Computed values

Q: What does transition-state theory on rev-vdW-DF2//r2SCAN+rVV10 give for bis(cyclopentadienyl)ruthenium adsorbed on a full inhibitor layer of acetic acid (bound by AcOH + OH* → C2H3O2* + H2O; 0.7 per nm²) on methylated amorphous SiO2 (a model of SiOCH), with 2.8 Si-CH3 and 1.4 OH per nm² (1.45 nm² cell) (remark: not checked against measurements; one patch of a glass that a learned potential made; the slab may have a lower form; with estimated vibrations)?
A: The Arrhenius activation energy of molecular desorption (250 °C) is 0.39 eV, the log10 of the rate constant of molecular desorption in s⁻¹ (150 °C) is 11.6, the log10 of the rate constant of molecular desorption in s⁻¹ (250 °C) is 12.5 and the log10 of the rate constant of molecular desorption in s⁻¹ (350 °C) is 13.1.

Task: estimate the transition-state theory on optB88-vdW//r2SCAN+rVV10 result for HfCl4 adsorbed on a full inhibitor layer of (dimethylamino)trimethylsilane (bound by SiMe3(NMe2) → SiC5H14N* + ½ H2; 2.0 per nm²) on clean (100) facet of Cu (lateral cell area: 1.01 nm²) (remark: not checked against measurements; it binds more strongly between the inhibitors; rates may be too high at low temperature; with estimated vibrations).
Answer: Arrhenius activation energy of molecular desorption (250 °C) 0.89 eV, log10 of the rate constant of molecular desorption in s⁻¹ (150 °C) 5.3, log10 of the rate constant of molecular desorption in s⁻¹ (250 °C) 7.3 and log10 of the rate constant of molecular desorption in s⁻¹ (350 °C) 8.7

Task: estimate the transition-state theory on r2SCAN+rVV10 result for aniline adsorbed on amorphous HfO2 with 6.7 OH per nm² (1.19 nm² cell) (remark: not checked against measurements; one patch of a glass that a learned potential made).
Answer: Arrhenius activation energy of molecular desorption (250 °C) 1.28 eV, log10 of the prefactor of molecular desorption in s⁻¹ (250 °C) 18.3, log10 of the rate constant of molecular desorption in s⁻¹ (150 °C) 3.1, log10 of the rate constant of molecular desorption in s⁻¹ (250 °C) 6.0, log10 of the rate constant of molecular desorption in s⁻¹ (350 °C) 8.0 and log10 of the rate constant of molecular desorption in s⁻¹ (450 °C) 9.4

Task: estimate the transition-state theory on rev-vdW-DF2//r2SCAN+rVV10 result for tetrakis(tert-butoxo)hafnium adsorbed on a full inhibitor layer of pyridine (bound by pyridine → pyridine*; 2.5 per nm²) on clean (0001) facet of Ru (lateral cell area: 1.57 nm²) (remark: not checked against measurements; with estimated vibrations).
Answer: Arrhenius activation energy of molecular desorption (250 °C) 0.86 eV, log10 of the rate constant of molecular desorption in s⁻¹ (150 °C) 10.6 and log10 of the rate constant of molecular desorption in s⁻¹ (250 °C) 12.6

Q: What does transition-state theory on r2SCAN+rVV10 give for Hf(NO3)4 adsorbed on a full inhibitor layer of butanethiol (bound by BuSH → C4H9* + S* + ½ H2; 2.7 per nm²) on clean (110) facet of W (lateral cell area: 1.48 nm²) (remark: not checked against measurements; the adsorbed precursor is ionized, so this holds only at about one per cell; with estimated vibrations)?
A: The Arrhenius activation energy of molecular desorption (250 °C) is 0.88 eV, the log10 of the prefactor of molecular desorption in s⁻¹ (250 °C) is 17.7, the log10 of the rate constant of molecular desorption in s⁻¹ (150 °C) is 7.1, the log10 of the rate constant of molecular desorption in s⁻¹ (250 °C) is 9.2 and the log10 of the rate constant of molecular desorption in s⁻¹ (350 °C) is 10.5.

Q: What does transition-state theory on optB88-vdW//r2SCAN+rVV10 give for trimethylgallium adsorbed on a full inhibitor layer of (dimethylamino)trimethylsilane (bound by SiMe3(NMe2) + H* → SiC3H9* + C2H7N; 2.7 per nm²), less one molecule per cell, on amorphous Al<sub>2</sub>O<sub>3</sub> with 7.2 OH/nm² (lateral cell area: 1.11 nm²) (remark: not checked against measurements; one patch of a glass that a learned potential made; the slab has a lower form; with estimated vibrations)?
A: The Arrhenius activation energy of molecular desorption (250 °C) is 1.30 eV, the log10 of the rate constant of molecular desorption in s⁻¹ (150 °C) is 4.3, the log10 of the rate constant of molecular desorption in s⁻¹ (250 °C) is 7.3 and the log10 of the rate constant of molecular desorption in s⁻¹ (350 °C) is 9.3.

Q: What does transition-state theory on ωB97M-V//r2SCAN+rVV10 give for bis(cyclopentadienyl)dihydridomolybdenum adsorbed on β-Si<sub>3</sub>N<sub>4</sub>(0001) with 6.0 × 10¹⁴ cm⁻² OH and 6.0 × 10¹⁴ cm⁻² NH (lateral cell area: 1.50 nm²) (remark: not checked against measurements; the slab has a lower form)?
A: The Arrhenius activation energy of molecular desorption (250 °C) is 0.83 eV, the log10 of the rate constant of molecular desorption in s⁻¹ (150 °C) is 7.3, the log10 of the rate constant of molecular desorption in s⁻¹ (250 °C) is 9.2, the log10 of the rate constant of molecular desorption in s⁻¹ (350 °C) is 10.5 and the log10 of the rate constant of molecular desorption in s⁻¹ (450 °C) is 11.4.

Task: estimate the transition-state theory on r2SCAN+rVV10 result for HfCl4 adsorbed on a full inhibitor layer of aniline (bound by aniline → C6H6N* + ½ H2; 2.6 per nm²), less one molecule per cell, on clean (110) facet of Mo (lateral cell area: 1.54 nm²) (remark: not checked against measurements; with estimated vibrations).
Answer: Arrhenius activation energy of molecular desorption (250 °C) 2.79 eV, log10 of the prefactor of molecular desorption in s⁻¹ (250 °C) 17.1, log10 of the rate constant of molecular desorption in s⁻¹ (150 °C) -16.2, log10 of the rate constant of molecular desorption in s⁻¹ (250 °C) -9.8 and log10 of the rate constant of molecular desorption in s⁻¹ (350 °C) -5.5